DFT results

Q: What does PBEsol give for GaN in the flat-layer P6_3/mmc-type hexagonal structure (planarity imposed), with Be on 25% and Sn on 25% of cation sites (zero external stress, random alloy modelled by one Ga24Be12Sn12N48 SQS) (remark: not checked against measurements)?
A: The a is 3.276 Å and the c-axis lattice parameter is 4.892 Å.

Task: estimate the LDA result for B1 MgO with 8 substitutional Zn on the Mg sublattice per 16-formula-unit supercell (single SQS, zero stress, space group P1, pseudocubic axes with a ≤ b ≤ c) (remark: not checked against measurements).
Answer: lattice constant a 4.189 Å, b lattice parameter 4.191 Å, c-axis lattice constant 4.191 Å, Vf.u. 18.39 Å3 and maximum deviation of the cell angles from 90° 0.1 deg

Q: What does r²SCAN give for wurtzite-type GaN with calcium substituted on 4.17% and germanium on 4.17% of the cation sites (zero external stress, random alloy modelled by one Ga44Ca2Ge2N48 SQS) (remark: not checked against measurements)?
A: The a is 3.205 Å and the c-axis lattice parameter is 5.210 Å.

Q: What does PBEsol give for AlN in the flat-layer P6_3/mmc-type hexagonal structure (planarity imposed), with Mg on 8.33% and Si on 8.33% of cation sites (wz (0001) in-plane lattice, ε∥ = -1%, 1 SQS, Al40Mg4Si4N48) (remark: not checked against measurements)?
A: The a is 3.087 Å and the c-axis lattice parameter is 4.468 Å.

Q: What does r²SCAN+rVV10 give for held-flat layered hexagonal Al0.75Sc0.25N with O on the anion sublattice (6.25% of sites) and compensating vacancies on the cation sublattice (2.08% of sites) (wz (0001) in-plane lattice, ε∥ = -1%, 1 SQS, Al35Sc12N45O3) (remark: not checked against measurements)?
A: The a is 3.189 Å and the c-axis lattice parameter is 4.517 Å.

Task: estimate the PBEsol result for α-WB [I41/amd].
Answer: lattice constant a 3.1196 Å and c-axis lattice parameter 16.8646 Å
Measurements on it find a = 3.115, c = 16.93 Å (α, MoB type).

Q: What does LDA give for ZnO in the flat-layer P6_3/mmc-type hexagonal structure (planarity imposed), with Na on 4.17% and Y on 4.17% of cation sites (zero external stress, random alloy modelled by one Zn44Na2Y2O48 SQS) (remark: not checked against measurements)?
A: The a is 3.408 Å and the c-axis lattice parameter is 4.437 Å.

Q: What does r²SCAN+rVV10 give for sphalerite-structure Al0.67Sc0.33N:(Zn,Ti) with 8.33 at.% Zn and 8.33 at.% Ti relative to all cations (zero external stress, random alloy modelled by one Al24Sc16Ti4Zn4N48 SQS) (remark: not checked against measurements)?
A: The a is 4.566 Å.

Task: estimate the r²SCAN+rVV10 result for GaN in the flat-layer P6_3/mmc-type hexagonal structure (planarity imposed), with Li on 4.17% and Si on 8.33% of cation sites (zero external stress, random alloy modelled by one Ga42Si4Li2N48 SQS) (remark: not checked against measurements).
Answer: a 3.286 Å and c-axis lattice parameter 4.640 Å

Q: What does PBEsol give for B1 SrO with 4 substitutional Be on the Sr sublattice per 16-formula-unit supercell (single SQS, zero stress, space group P1, pseudocubic axes with a ≤ b ≤ c) (remark: not checked against measurements)?
A: The lattice constant a is 4.962 Å, the b lattice parameter is 5.032 Å, the c-axis lattice constant is 5.104 Å, the Vf.u. is 31.61 Å3 and the maximum deviation of the cell angles from 90° is 6.5 deg.

Task: estimate the LDA result for perovskite BaTiO3 with 1 Sc for Ti and 1 Nb for Ti in 8 formula units (lowest arrangement found, stress-free, space group Cm, pseudocubic axes a ≤ b ≤ c) (remark: not checked against measurements).
Answer: lattice constant a 3.969 Å, b lattice parameter 3.969 Å, c-axis lattice constant 4.005 Å, Vf.u. 63.09 Å3, mean interoctahedral B–X–B bond angle 174.6 deg and maximum deviation of the cell angles from 90° 0.1 deg

Task: estimate the PBEsol result for vacancy-compensated Hf-doped AlN in the layered hexagonal phase, kept flat, with 6.25% Hf and 2.08% vacancies per cation site (wz (0001) in-plane lattice, ε∥ = +1%, 1 SQS, Al44Hf3N48) (remark: not checked against measurements).
Answer: a 3.179 Å and c-axis lattice parameter 4.423 Å

Q: What does PBEsol give for ZB ZnO containing zirconium dopants on 4.17% of cation sites and compensating cation vacancies at a site fraction of 4.17% (zero external stress, random alloy modelled by one Zn44Zr2O48 SQS) (remark: not checked against measurements)?
A: The a is 4.544 Å.

Q: What does r²SCAN give for layered hexagonal (held flat) GaN with Mg on 16.7% of the cation sites and Zr on 16.7% of the cation sites (clamped to the wurtzite phase's (0001) plane at 0% biaxial strain, one quasi-random Ga32Mg8Zr8N48 cell) (remark: not checked against measurements)?
A: The a is 3.293 Å and the c-axis lattice parameter is 4.938 Å.

Q: What does r²SCAN+rVV10 give for GaN in the flat-layer P6_3/mmc-type hexagonal structure (planarity imposed), with Zn on 16.7% and Hf on 16.7% of cation sites (wz (0001) in-plane lattice, ε∥ = -2%, 1 SQS, Ga32Zn8Hf8N48) (remark: not checked against measurements)?
A: The a is 3.193 Å and the c-axis lattice parameter is 5.252 Å.

Task: estimate the r²SCAN+rVV10 result for polar Pca2₁ HfO2 with cation-site fractions of 9.38% La and 9.38% V (zero external stress, random alloy modelled by one Hf26La3V3O64 SQS) (remark: not checked against measurements; the polar phase is strongly distorted).
Answer: a 5.368 Å, unit-cell parameter b 5.046 Å and c-axis lattice parameter 5.100 Å

Task: estimate the r²SCAN result for (Li, Ta)-codoped GaN in the rocksalt structure (4.17% and 4.17% of cation sites, respectively) (zero external stress, random alloy modelled by one Ga44Li2Ta2N48 SQS) (remark: not checked against measurements).
Answer: a 4.235 Å

Task: estimate the PBEsol result for polar Pca2₁ ZrO2 with cation-site fractions of 3.12% Al and 3.12% V (zero external stress, random alloy modelled by one Zr30AlVO64 SQS) (remark: not checked against measurements).
Answer: a 5.269 Å, unit-cell parameter b 5.032 Å and c-axis lattice parameter 5.058 Å

Task: estimate the r²SCAN+rVV10 result for layered hexagonal phase of Zn0.67Mg0.33O with a strontium cation fraction of 16.7%, constrained to stay flat (zero external stress, random alloy modelled by one Zn24Mg16Sr8O48 SQS) (remark: not checked against measurements).
Answer: a 3.564 Å and c-axis lattice parameter 4.507 Å

Task: estimate the LDA result for a SrTiO3/SrHfO3 superlattice (perovskite structure, (001) orientation) (2/2 layers, relaxed at zero stress, Pmc2₁, referred to pseudocubic axes, a ≤ b) (remark: not checked against measurements).
Answer: lattice constant a 3.962 Å, b lattice parameter 3.962 Å, c-axis lattice constant 3.937 Å, Vf.u. 61.78 Å3, mean interoctahedral B–X–B bond angle 160.8 deg and maximum deviation of the cell angles from 90° 0.1 deg

Task: estimate the r²SCAN result for layered hexagonal phase of AlN with an yttrium cation fraction of 8.33%, constrained to stay flat (wz (0001) in-plane lattice, ε∥ = -3%, 1 SQS, Al44Y4N48) (remark: not checked against measurements).
Answer: a 3.075 Å and c-axis lattice parameter 5.648 Å

Task: estimate the HSE06 result for wurtzite BeO with Zn on 25% of the cation sites (stress-free, one quasi-random Be36Zn12O48 cell) (remark: not checked against measurements).
Answer: a 2.829 Å and c-axis lattice parameter 4.572 Å

Task: estimate the LDA result for polar Pca2₁ Hf0.5Zr0.5O2 with cation-site fractions of 3.12% Sr and 3.12% W (zero external stress, random alloy modelled by one Hf15Zr15SrWO64 SQS) (remark: not checked against measurements).
Answer: a 5.207 Å, unit-cell parameter b 5.011 Å and c-axis lattice parameter 5.030 Å

Q: What does LDA give for perovskite BaTiO3:La,Al (6 La_Ba + 6 Al_Ti per 8 f.u.) (one quasi-random cell, stress-free, space group Ama2, pseudocubic axes a ≤ b ≤ c) (remark: not checked against measurements)?
A: The lattice constant a is 3.793 Å, the b lattice parameter is 3.804 Å, the c-axis lattice constant is 3.804 Å, the Vf.u. is 54.88 Å3, the mean interoctahedral B–X–B bond angle is 171.1 deg and the maximum deviation of the cell angles from 90° is 0.1 deg.